## θ-copper dialuminide, (112) facet
r²SCAN results
workfunction: 4.42 eV

## Ag3Te2 (P4/nmm), (103) surface
r²SCAN results
workfunction: 5.23 eV

## thorium monoselenide (Fm-3m), (100) facet
r2SCAN+rVV10 results
workfunction: 2.45 eV

## PdNiCa2 (Fm-3m), (110) facet
r2SCAN+rVV10 results
workfunction: 2.98 eV

## SnPtMgLi (F-43m), (110) facet
r²SCAN results
workfunction: 3.30 eV

## Ir2Be (I4/mmm), (001) surface
GGA-PBE results
workfunction: 4.72 eV

## CrB-type IrTh, (111) facet
GGA-PBE results
workfunction: 3.40 eV

## ZrNiH (Cmcm), (010) surface, no spin
r²SCAN results
workfunction: 3.63 eV

## CsYRu4As4 (P4/mmm), (001) surface
GGA-PBE results
workfunction: 1.11 eV

## Ru4LaCsGe4 (P4/mmm), (001) facet
GGA-PBE results
workfunction: 1.41 eV

## Ti2NiTe4 (C2/m), (001) facet
r2SCAN+rVV10 results
workfunction: 4.64 eV

## PtHg (P4/mmm), (100) surface
GGA-PBE results
workfunction: 4.45 eV

## OsRe (Pmma), (100) facet
r²SCAN results
workfunction: 4.99 eV

## Al2Au2V6C3 (P-3m1), (0001) facet
r²SCAN results
workfunction: 4.60 eV

## ThCr2Si2-type Ir2YSi2, (103) facet
r²SCAN results
workfunction: 4.32 eV

## CuCaAs (P-6m2), (0001) facet
r²SCAN results
workfunction: 1.61 eV

## NiDy2Si2 (Immm), (011) facet
r²SCAN results
workfunction: 3.01 eV

## Pb3Rh2 (P-3m1), (0001) facet
r2SCAN+rVV10 results
workfunction: 4.15 eV

## IrRa2 (Fm-3m), (331) facet
r2SCAN+rVV10 results
workfunction: 2.36 eV

## Ag2La (Imma), (011) facet
r2SCAN+rVV10 results
workfunction: 3.07 eV

## DyLaSi (Pnma), (210) facet
r²SCAN results
workfunction: 3.29 eV

## anyuiite (Pb2Au), (100) facet
GGA-PBE results
workfunction: 3.79 eV

## Au2IrY2 (I4/mmm), (110) facet
r2SCAN+rVV10 results
workfunction: 3.81 eV

## B19 AuTi, (001) facet
r2SCAN+rVV10 results
workfunction: 4.49 eV